Calculated properties

β1-NiZn by HSE06 (remark: not checked against measurements) => total Fermi surface area, summed over both spins 30.9 Å⁻², ⟨v_F⟩ 11.3 ×10⁵ m/s, Fermi-level DOS per atom 0.200 states/(eV atom)
bare Cu(111), ordered monolayer of the thiol C6H6S (R-SH → RS* + ½ H2, R = phenyl), 3.64 molecules per nm², 1 per cell by rev-vdW-DF2 (remark: not checked against measurements; without the metal adatoms that real thiolates bind) => grafting energy per molecule from the vapour onto the ungrafted surface (favourable when negative) -1.41 eV, grafting energy per unit area from the vapour onto the ungrafted surface (negative = favourable) -5.1 eV/nm²
organosilicate glass (SiCOH) with one methyl group to each Si (modelled as Si22C22O33H66), one CH4 molecule by rev-vdW-DF2 on r²SCAN+rVV10 geometries (remark: not checked against measurements; the glass is a bond-switching model) => insertion energy at the most favorable site (from the gas phase, negative when bound, median across 5 cells) -0.23 eV
scission of CH3NH2* into CH3NH* and H* on the (011) face of PtSi terminated by Si (axes b < a < c) by RPBE//rev-vdW-DF2 (remark: not checked against measurements) => reaction energy with each species adsorbed separately -0.57 eV